amorphous SiO2 with 4.1 OH per 100 Å² of surface, bis(ethylcyclopentadienyl)ruthenium adsorbed on a full inhibitor layer of 2,2,6,6-tetramethyl-3,5-heptanedione (enol) (bound by Hthd + OH* → C11H19O2* + H2O; 1.4 per nm²), less one molecule per cell,, lateral cell area: 1.45 nm² / r²SCAN+rVV10 (remark: one patch of a glass that a learned potential made; the slab has a lower form) / shortest distance from the molecule's H to the surface's O 2.39 Å / height of the precursor's Ru above the undisturbed layer's top heavy atom -0.6 Å / net Bader charge of the adsorbed molecule 0.01 e